Calculated properties

Calculations on thermal ALD of NiSi on Ni/Si-terminated NiSi(010) (axes b < a < c) from Ni(CH2CHCH2)Cp, then SiH4 (doses: 10 Pa for 2 s then 100 Pa for 10 s, with 5 s purges) with a mean-field microkinetic model on rev-vdW-DF2 (worse than guessing on published processes) (remark: this model missed its lab check; growth from the precursor alone may be false; the precursor already loosens a ligand as it lands; the model has no sink for the precursor's carbon, so any that stays limits growth; saturation is unsure, as dense layers rebuild the surface; no growth of NiSi, with solid C favoured; that may be false, as this functional puts deposition too far uphill; not yet steady; a gap in growth may be false, as a full layer can jam in the model) yield a net number of Ni atoms deposited per unit area per cycle at 200 °C of 0.026 atoms/nm² and a net number of Si atoms deposited per unit area per cycle at 200 °C of 0.052 atoms/nm².